Calculated properties

With r2SCAN meta-GGA, we obtain for the magnesium zinc oxide Mg2ZnO3 (P-3m1, no. 164) a crystallographic density Dx of 4.77 g/cm3, a formation energy ΔEcp relative to the most competing phases of 33 meV atom⁻¹ and an atomisation energy per atom of 4.73 eV/atom.